[GGA-PBEsol] HfNb₂Si₂ (P4/mbm), (100) slab, 10.2 Å thick: density of states within about 0.2 eV of the Fermi level = 0.777 states/eV per atom
[HSE] MgO₈Cl₂ (P2₁/c), V_O[0] (site 4 of 4), 44-site supercell: mean outward shift of the defect site's first shell of neighbours = -0.028 Å, largest shift of a host atom = 0.303 Å
[r²SCAN] La₂Pd₄InAl (P3̄m1), Cd_In, 1 out of 4: substitution energy = 0.46 eV
[r²SCAN] Ag2BiInS4 (Pmn21), Si substituting for In, 1 in 4: substitution energy = 0.39 eV
[r²SCAN] Ti3CuAg2S8 (R-3m): computed band gap = 0.00 eV
[HSE] LaRuNiAs₂ (P4/nmm), (100) slab, 4.2 Å thick (remark: doubtful: it includes the strain energy of another functional's geometry): surface energy = 1.30 J/m2
[HSE] BaPtO3 (P63mc): formation energy = -1.60 eV/atom
[MACE-MPA-0 (machine-learned potential)] YNb₂Pd₉ (I4/mmm), V_Pd[0] (site 3 of 4), 24-atom supercell, referenced to the pure elements: formation energy = 1.86 eV
[r²SCAN] ScGe (C2/c), Al_Ge, 1 out of 14: density of states within about 0.4 eV of the Fermi level = 0.488 states/eV per atom
[HSE] SrRuSi₂, film with its surfaces parallel to the (010) planes, ca. 8 Å thick, in the ordered crystal's own setting: density of states within about 0.2 eV of the Fermi level = 0.446 states/eV per atom
[HSE06+D3(BJ)] VPtSSe3 (Cm), sheet, 1 layer: largest spin moment on one atom = 1.298 μB
[HSEsol] Be25As2Te27 (Imm2), close pair (remark: doubtful: it includes the strain energy of another functional's geometry): interaction energy of the pair (negative for attraction) = -1.842 eV